Computed values

Q: What does HSE06-D3(BJ)//r2SCAN+rVV10 with a ωB97M-V cluster correction give for the etch step (*O)2SiF2 + H2O(g) → (*O)SiF2(OH) + *OH (H2O breaking the Si-O back bond; once the site has reacted with 1 HF) on F-terminated α-cristobalite SiO$_2$(101) (4.9 F nm⁻²) (1.63 nm² cell) (remark: r2SCAN+rVV10 missed its lab check on barriers; a lower path may exist)?
A: The activation barrier relative to the adsorbed reactants is 1.23 eV, the transition-state energy minus the sum of the isolated reactant energies is 1.00 eV, the reverse activation energy is 0.99 eV and the overall barrier height (largest energy of any state relative to any preceding state) is 1.23 eV.